Simulation summary

According to r²SCAN, In diffusion along the Ir(111)/Ti-terminated TiN(111) coincidence interface (matched at 16:13 surface cells, rotated by 13.9°, TiN strained by 0.8% and 0.8%) (remark: this method missed its lab check; an idealized interface) has a substitutional indium energy relative to the most stable indium state there of 0.00 eV.